Calculated properties

PBE+D3(BJ) run on ordered W0.75Mo0.25S0.5Se1.5 [Pm, no. 6] finished: volume per atom = 19.2 Å³/atom
r2SCAN meta-GGA run on CoTaSe2Te2 [P-6m2, no. 187] finished: theoretical electronic band gap = 0.00 eV